{"compound": "Pb2SSe", "space_group": "R-3m", "method": "GGA-PBEsol", "energy relative to the Pmn21 structure [meV/atom]": -8.05}